{"compound": "one molecule of O2 on a suspended single-layer h-BN nanosheet with a V6 pore (one hexagon removed) whose 6 edge atoms are each decorated with one H", "method": "rev-vdW-DF2 on r²SCAN+rVV10 geometries", "remark": "r2SCAN+rVV10 missed its lab check on the few such cases measured; bonds of the sheet break open; the molecule pulls one of the sheet's atoms from its place; one such state, which may not be the lowest", "energy relative to the free gas (dissociated and chemisorbed) [eV]": -6.57}